Simulation summary

Formula  Method  Remark  Result
melt-quenched amorphous hafnium germanium tantalum oxide (Hf0.38Ge0.35Ta0.27O2.135)  r2SCAN+rVV10  a learned potential made the glass  mass density (ρ) 6.823 g/cm³; elastic modulus 87.8 GPa; mean cationic coordination number ⟨CN⟩ 5.36; average distance between bonded atoms 1.972 Å; energy of formation -2.82 eV per atom
a-Mo4W  r2SCAN meta-GGA  a learned potential made the glass  mass density (ρ) 11.65 g/cm³; mean coordination number (MCN) 13.0; average distance between bonded atoms 2.898 Å; energy of formation 0.362 eV per atom
amorphous Si75Al25 oxynitride with 75% N  r2SCAN+rVV10  a learned potential made the glass  mass density (ρ) 3.003 g/cm³; elastic modulus 220 GPa; mean cationic coordination number ⟨CN⟩ 4.06; average distance between bonded atoms 1.760 Å; energy of formation -1.55 eV per atom
melt-quenched amorphous tin indium silicon oxide (Sn0.56In0.34Si0.1O1.83)  r2SCAN+rVV10  a learned potential made the glass  mass density (ρ) 6.336 g/cm³; elastic modulus 121 GPa; mean cationic coordination number ⟨CN⟩ 5.72; average distance between bonded atoms 2.074 Å; energy of formation -1.89 eV per atom
a-Mo-Si (24 at.% Si, balance Mo)  r2SCAN meta-GGA  a learned potential made the glass  mass density (ρ) 8.699 g/cm³; mean coordination number (MCN) 12.5; average distance between bonded atoms 2.813 Å; energy of formation 0.00386 eV per atom
a-Fe-B-Ta (12 at.% B and 6 at.% Ta, balance Fe)  r2SCAN meta-GGA  a learned potential made the glass  mass density (ρ) 8.352 g/cm³; mean coordination number (MCN) 12.4; average distance between bonded atoms 2.548 Å; energy of formation 0.0727 eV per atom
amorphous Sb25As18Ge12Se45  r2SCAN+rVV10  a learned potential made the glass  mass density (ρ) 4.973 g/cm³; elastic modulus 21.2 GPa; mean coordination number (MCN) 2.72; average distance between bonded atoms 2.557 Å; energy of formation -0.0905 eV per atom
amorphous Hf69Al31 oxide  r2SCAN+rVV10  a learned potential made the glass  mass density (ρ) 8.019 g/cm³; elastic modulus 155 GPa; mean cationic coordination number ⟨CN⟩ 5.90; average distance between bonded atoms 2.039 Å; energy of formation -3.59 eV per atom
a-Fe-Co-Ta (19 at.% Co and 13 at.% Ta, balance Fe)  r2SCAN meta-GGA  a learned potential made the glass  mass density (ρ) 9.624 g/cm³; mean coordination number (MCN) 12.8; average distance between bonded atoms 2.625 Å; energy of formation 0.0922 eV per atom
melt-quenched amorphous SiBaBON (15.9 at.% Si, 14.7 at.% Ba, 11.3 at.% B, 47 at.% O and 11 at.% N)  r2SCAN+rVV10  a learned potential made the glass  mass density (ρ) 3.826 g/cm³; average distance between bonded atoms 2.246 Å; energy of formation -2.64 eV per atom
amorphous Al45Ta40Si15 oxide  a learned potential  -  mass density (ρ) 4.764 g/cm³; number density of atoms 70.89 atoms/nm³; mean cationic coordination number 4.705
melt-quenched amorphous aluminum bismuth tantalum oxide (Al0.57Bi0.37Ta0.06O1.56)  r2SCAN+rVV10  a learned potential made the glass  mass density (ρ) 6.008 g/cm³; elastic modulus 81.2 GPa; mean cationic coordination number ⟨CN⟩ 4.80; average distance between bonded atoms 2.008 Å; energy of formation -2.52 eV per atom
melt-quenched amorphous tantalum hafnium strontium oxide (Ta0.6Hf0.22Sr0.18O2.12)  r2SCAN+rVV10  a learned potential made the glass  mass density (ρ) 7.390 g/cm³; elastic modulus 82.8 GPa; mean cationic coordination number ⟨CN⟩ 6.07; average distance between bonded atoms 2.126 Å; energy of formation -3.24 eV per atom
melt-quenched amorphous boron magnesium aluminum oxide (B0.36Mg0.36Al0.28O1.32)  r2SCAN+rVV10  a learned potential made the glass  mass density (ρ) 2.704 g/cm³; elastic modulus 99.0 GPa; mean cationic coordination number ⟨CN⟩ 4.10; average distance between bonded atoms 1.779 Å; energy of formation -2.89 eV per atom
melt-quenched amorphous aluminum phosphorus boron silicon oxide (Al0.31P0.27B0.26Si0.16O1.85)  r2SCAN+rVV10  a learned potential made the glass  mass density (ρ) 2.296 g/cm³; elastic modulus 54.2 GPa; mean cationic coordination number ⟨CN⟩ 3.79; average distance between bonded atoms 1.585 Å; energy of formation -2.75 eV per atom
melt-quenched amorphous Ge-Se-Ga (33 at.% Se and 29 at.% Ga, balance Ge)  r2SCAN+rVV10  a learned potential made the glass  mass density (ρ) 5.047 g/cm³; elastic modulus 63.9 GPa; mean coordination number (MCN) 3.61; average distance between bonded atoms 2.472 Å; energy of formation -0.224 eV per atom